{"compound": "amorphous In-Ga-Zn oxide (In:Ga:Zn = 1:3:6)", "system": "O atom (bonded to 2 Ga and 2 Zn; 2.62 Å from the defect) at an O vacancy holding one H (charge +1; as H on metal; the missing O was bonded to 1 Ga and 3 Zn; nearest metals Ga at 1.8 Å, Zn at 2.0 Å, Zn at 2.3 Å, Zn at 2.8 Å and Ga at 3.4 Å)", "method": "DFT-r2SCAN", "remark": "such values missed their lab check; a learned potential made the glass", "¹⁷O quadrupole coupling constant (C_Q) [MHz]": -2.35, "electric-field-gradient (EFG) asymmetry η": 0.55}
{"compound": "amorphous oxide with a metal composition of In:Ga:Zn = 1:4:1", "system": "O atom (bonded to 2 Ga and 1 Zn; 3.10 Å from the defect) at an O vacancy (charge 0; the missing O was bonded to 1 In, 1 Ga and 1 Zn; nearest metals Ga at 1.5 Å, In at 1.6 Å, Zn at 2.2 Å, Ga at 3.3 Å and Ga at 3.6 Å)", "method": "LAK on r2SCAN geometries", "remark": "such values missed their lab check; a learned potential made the glass", "¹⁷O quadrupole coupling constant (C_Q) [MHz]": 5.85}
{"compound": "amorphous oxide with a metal composition of In:Ga:Zn = 3:1:1", "system": "O atom (bonded to 3 In and 1 Zn; 3.12 Å from the defect) (the higher in coupling of 2 such) at an O vacancy holding one H (charge -1; as H on metal; the missing O was bonded to 2 In and 2 Zn; nearest metals Zn at 1.8 Å, Zn at 1.9 Å, In at 2.1 Å, In at 2.6 Å and Zn at 3.7 Å)", "method": "HSE06 on r2SCAN geometries", "remark": "such values missed their lab check; a learned potential made the glass; it may ionize in a larger cell; metals trap two of the electrons, and in HSE06 such forms are almost never as stable as charge +1", "¹⁷O quadrupole coupling constant (C_Q) [MHz]": 1.72}
{"compound": "amorphous indium gallium oxide with an atomic In:Ga ratio of 2:1", "system": "O atom (neighbours Ga at 1.81 Å (which has 4 O), Ga at 1.91 Å (5 O), In at 2.18 Å (7 O); 3.74 Å from the defect) at an O vacancy holding one H (charge -1; as H on metal; the missing O was bonded to 1 In and 2 Ga; nearest metals In at 1.7 Å, Ga at 1.9 Å, Ga at 2.4 Å, In at 3.2 Å and Ga at 3.4 Å)", "method": "LAK on r2SCAN geometries", "remark": "such values missed their lab check; a learned potential made the glass; it may ionize in a larger cell; metals trap two of the electrons, and in HSE06 such forms are almost never as stable as charge +1", "¹⁷O quadrupole coupling constant (C_Q) [MHz]": 5.04, "electric-field-gradient (EFG) asymmetry η": 0.82}
{"compound": "amorphous gallium zinc oxide with an atomic Ga:Zn ratio of 1:1", "system": "O atom (bonded to 2 Ga and 1 Zn at 1.82 to 1.91 Å), defect-free, melt-quenched sample 5", "method": "HSE06 on r2SCAN geometries", "remark": "such values missed their lab check; a learned potential made the glass", "¹⁷O quadrupole coupling constant (C_Q) [MHz]": 5.29}
{"compound": "amorphous indium zinc oxide with an atomic In:Zn ratio of 1:3", "system": "O atom (bonded to 2 In and 2 Zn; 3.44 Å from the defect) at interstitial H (charge +1; as a hydroxyl; nearest metals Zn at 2.3 Å, Zn at 2.5 Å, In at 2.8 Å, In at 2.8 Å and In at 3.0 Å)", "method": "LAK on r2SCAN geometries", "remark": "such values missed their lab check; a learned potential made the glass; includes a lasting rearrangement of the glass; the sign means little, as η is near 1", "¹⁷O quadrupole coupling constant (C_Q) [MHz]": 1.41}
{"compound": "amorphous indium zinc oxide with an atomic In:Zn ratio of 1:1", "system": "O atom (neighbours Zn at 1.91 Å (which has 4 O), Zn at 1.99 Å (4 O), In at 2.09 Å (5 O), Zn at 2.13 Å (6 O); 3.18 Å from the defect) at an O vacancy holding one H (charge +1; as H on metal; the missing O was bonded to 1 In and 3 Zn; nearest metals Zn at 2.0 Å, In at 2.2 Å, Zn at 2.3 Å, In at 3.0 Å and Zn at 3.1 Å)", "method": "HSE06 on r2SCAN geometries", "remark": "such values missed their lab check; a learned potential made the glass; includes a lasting rearrangement of the glass; the sign means little, as η is near 1", "¹⁷O quadrupole coupling constant (C_Q) [MHz]": 1.74, "electric-field-gradient (EFG) asymmetry η": 0.94}
{"compound": "amorphous In-Ga oxide (In:Ga = 1:2)", "system": "O atom (bonded to 3 Ga at 1.85 to 1.91 Å), defect-free, quenched sample 8", "method": "DFT-r2SCAN", "remark": "such values missed their lab check; a learned potential made the glass", "¹⁷O quadrupole coupling constant (C_Q) [MHz]": 6.09, "electric-field-gradient (EFG) asymmetry η": 0.42}
{"compound": "amorphous indium zinc oxide with an atomic In:Zn ratio of 1:5", "system": "O atom (bonded to 4 Zn; 3.76 Å from the defect) at an O vacancy (charge +2; the missing O was bonded to 4 Zn; nearest metals Zn at 2.1 Å, Zn at 2.4 Å, Zn at 2.5 Å, Zn at 3.1 Å and Zn at 3.2 Å)", "method": "HSE06 on r2SCAN geometries", "remark": "such values missed their lab check; a learned potential made the glass; includes a lasting rearrangement of the glass", "¹⁷O quadrupole coupling constant (C_Q) [MHz]": -2.62}
{"compound": "amorphous In-Ga-Zn oxide (In:Ga:Zn = 4:1:1)", "system": "O atom (bonded to 3 In; to 4 In without the defect; 3.21 Å from the defect) at interstitial H (charge -1; as a hydroxyl; nearest metals In at 2.6 Å, In at 2.7 Å, In at 2.7 Å, In at 2.7 Å and In at 2.7 Å)", "method": "LAK on r2SCAN geometries", "remark": "such values missed their lab check; a learned potential made the glass; the structure isn't a minimum in HSE06; it may ionize in a larger cell; metals trap two of the electrons, and in HSE06 such forms are almost never as stable as charge +1", "¹⁷O quadrupole coupling constant (C_Q) [MHz]": 4.43}
{"compound": "amorphous In-Ga oxide (In:Ga = 1:1)", "system": "O atom (bonded to 1 In and 2 Ga; 2.83 Å from the defect) at an O vacancy (charge 0; the missing O was bonded to 1 In and 2 Ga; nearest metals In at 1.3 Å, Ga at 1.6 Å, In at 3.5 Å, Ga at 3.5 Å and Ga at 3.5 Å)", "method": "LAK on r2SCAN geometries", "remark": "such values missed their lab check; a learned potential made the glass; includes a lasting rearrangement of the glass", "¹⁷O quadrupole coupling constant (C_Q) [MHz]": 5.28}
{"compound": "low-density amorphous structure of InGaZnO4 at 5.53 grams per cubic centimetre", "system": "O atom (bonded to 1 In, 2 Ga and 1 Zn; 2.90 Å from the defect) at two interstitial H from a split H2 (charge 0; as one H on metal and a hydroxyl; the metals nearest to either H are Zn at 1.6 Å, Ga at 2.4 Å, Zn at 2.5 Å, Ga at 2.6 Å and Zn at 2.7 Å)", "method": "DFT-r2SCAN", "remark": "such values missed their lab check; a learned potential made the glass", "¹⁷O quadrupole coupling constant (C_Q) [MHz]": -2.54, "electric-field-gradient (EFG) asymmetry η": 0.61}
{"compound": "amorphous indium gallium oxide with an atomic In:Ga ratio of 1:5", "system": "O atom (bonded to 1 In and 2 Ga at 1.82 to 2.39 Å), defect-free, melt-quenched sample 5", "method": "DFT-r2SCAN", "remark": "such values missed their lab check; a learned potential made the glass", "¹⁷O quadrupole coupling constant (C_Q) [MHz]": 5.10, "electric-field-gradient (EFG) asymmetry η": 0.68}
{"compound": "amorphous indium zinc oxide with an atomic In:Zn ratio of 5:1", "system": "O atom (bonded to 4 In; 2.80 Å from the defect) at an O vacancy (charge 0; the missing O was bonded to 2 In and 1 Zn; nearest metals In at 1.2 Å, In at 2.1 Å, Zn at 2.2 Å, Zn at 3.1 Å and In at 3.4 Å)", "method": "LAK on r2SCAN geometries", "remark": "such values missed their lab check; a learned potential made the glass", "¹⁷O quadrupole coupling constant (C_Q) [MHz]": 2.11}
{"compound": "amorphous oxide with a metal composition of In:Ga:Zn = 3:2:1", "system": "O atom (bonded to 2 In and 1 Ga; 2.69 Å from the defect) at an O vacancy holding one H (charge +1; as H on metal; the missing O was bonded to 3 In; nearest metals In at 2.0 Å, In at 2.5 Å, In at 3.2 Å, In at 3.3 Å and Ga at 3.5 Å)", "method": "LAK on r2SCAN geometries", "remark": "such values missed their lab check; a learned potential made the glass", "¹⁷O quadrupole coupling constant (C_Q) [MHz]": 4.52}
{"compound": "amorphous oxide with a metal composition of In:Ga:Zn = 5:1:6", "system": "O atom (bonded to 1 In, 1 Ga and 2 Zn; 2.59 Å from the defect) at an O vacancy with one H 3.2 Å away (charge -1; as H on metal; the missing O was bonded to 1 In, 1 Ga and 1 Zn; the metals nearest to the vacant site are In at 1.7 Å, In at 2.0 Å, In at 2.3 Å, Zn at 2.3 Å and Zn at 3.7 Å)", "method": "LAK on r2SCAN geometries", "remark": "such values missed their lab check; a learned potential made the glass; the structure isn't a minimum in HSE06; metals trap two of the electrons, and in HSE06 such forms are almost never as stable as charge +1; the sign means little, as η is near 1", "¹⁷O quadrupole coupling constant (C_Q) [MHz]": 2.54}